Calculated properties

PBE run on LuFe4Ge2 (Pnnm, No. 58) finished: density = 9.08 g/cm³, energy above competing phases = -16 meV/atom, cohesive energy = 4.78 eV/atom, states at Fermi level = 0.76 per eV per atom
r²SCAN run on Rb2ReBr6 (Fm-3m, No. 225) finished: magnetisation μ0M in r2SCAN = 0.00 T
r²SCAN run on LiNi4As2 (P42/mnm) finished: formation energy = -0.37 eV/atom
DD-r2SCANH with spin-orbit coupling run on Lu2B4O8(C2O4) (P-1, No. 2) finished: excess of the least direct gap over the band gap by DD-r2SCANH = 0.00 eV
PBE run on Cs6InSb3 (P21/m, No. 11) finished: volume = 48.8 Å³/atom
r²SCAN run on U2MoO7(PO4) (I-4m2, No. 119) (remark: the magnetic order is undecided) finished: net magnetic moment = 0.07 μB/atom
PBE run on V3Ir11 (Cmmm, No. 65) finished: formation energy = -0.42 eV/atom
r²SCAN run on ZrTaNi2P2 (Pmn21, No. 31) finished: net magnetic moment = 0.00 μB/atom
PBE run on Tm2HfO4Br2 (Ccce, No. 68) (remark: 4f levels left out) finished: calculated band gap = 4.45 eV
r²SCAN run on Ni2AlSi3 (Pn-3m, No. 224) finished: formation energy = -0.47 eV/atom
r²SCAN run on WOs4 (P21/m, No. 11) finished: formation energy = -0.03 eV/atom
r²SCAN run on BaBi2O2F4 (I4/mmm, No. 139) finished: density = 7.43 g/cm³, energy above competing phases = 42 meV/atom, cohesive energy = 4.40 eV/atom
r2SCAN+rVV10 run on Th3O4S2 (P4/nmm, No. 129) finished: calculated band gap = 1.70 eV
r²SCAN run on Lu6Ir2Al (Immm) finished: net magnetic moment = 0.00 μB/atom
PBE run on Heusler Pd2MnSb (Fm-3m) finished: net magnetic moment = 1.08 μB/atom; vs experimental value: saturation moment per atom = 1.1 μB (L2_1 Heusler)
HSE06 run on K5CuSb2 (R-3m) finished: calculated least direct gap = 1.66 eV
r²SCAN run on Cu3Ru4O12 (Cmmm, No. 65) finished: formation energy = -0.93 eV/atom
r²SCAN run on Ra2PaSbO6 (R-3, No. 148) finished: formation energy = -2.87 eV/atom
r²SCAN run on TlPdF3 (P63/mmc, No. 194) finished: volume = 16.6 Å³/atom
r²SCAN run on BaFeF4 (Cmc21, No. 36) finished: density = 4.93 g/cm³, cohesive energy = 4.99 eV/atom; vs experimental value: density = 4.74 g/cm³
PBE run on LuPd2Sb (Fm-3m) finished: volume = 19.3 Å³/atom
PBE run on NiBO3 (R-3, No. 148) finished: density = 4.59 g/cm³, energy above competing phases = 81 meV/atom, cohesive energy = 5.57 eV/atom
r2SCAN+rVV10 run on tungstic oxide (I222, No. 23) finished: net magnetic moment = 0.00 μB/atom
optB86b-vdW run on Rb2PdS2 (Immm, No. 71) finished: formation energy = -0.99 eV/atom